LaBiO2S in No. 11 by DFT (PBEsol) → bulk modulus 80 GPa
Na2TlCl3 in No. 71 by MACE-MPA-0 (machine-learned potential) → bulk modulus 20 GPa
Ta3Ir4Cu in No. 47 by PET-MAD-S 1.6 (machine-learned potential) → bulk modulus 232 GPa
Sr4ZnAl in P4/mmm by PET-OMat-S (machine-learned potential) → bulk modulus 18 GPa